{"formula": "Ca2Al2Se5", "sg": "Ima2", "xc": "r2SCAN+D4", "volume [Å^3/atom]": 24.2}
{"formula": "monoclinic TaW₂Ti", "sg": "Pm, no. 6", "xc": "optB86b-vdW", "volume [Å^3/atom]": 16.3}
{"formula": "Ag2Ga2S3Te", "sg": "C2", "case": "+3% biaxial strain in the (001) plane", "xc": "LDA", "volume [Å^3/atom]": 23.0}
{"formula": "Ti2PdSi2", "sg": "Immm", "xc": "r2SCAN+SOC", "volume [Å^3/atom]": 14.9}